Compound & Space group & Functional & Result \\
\hline
tetragonal HfZr₄TiN₆ & P4mm, No. 99 & PBEsol+DMFT & maximum dynamically screened moment of a d shell in the paramagnetic state 0.160 μ_B; largest instantaneous d-shell magnetic moment 1.439 μ_B; QP mass enhancement 1.088 \\
rhombohedral LiFeZr₂O₆ & R3, No. 146 & PBEsol+DMFT & maximum dynamically screened moment of a d shell in the paramagnetic state 4.712 μ_B; largest instantaneous d-shell magnetic moment 4.739 μ_B \\
half-Heusler HfPdSn & - & PBEsol+DMFT & maximum dynamically screened moment of a d shell in the paramagnetic state 0.023 μ_B; largest instantaneous d-shell magnetic moment 0.812 μ_B \\
rhombohedral TiCo₃ & R-3m, No. 166 & PBEsol+DMFT & maximum dynamically screened moment of a d shell in the paramagnetic state 0.375 μ_B; largest instantaneous d-shell magnetic moment 1.617 μ_B; QP mass enhancement 1.695 \\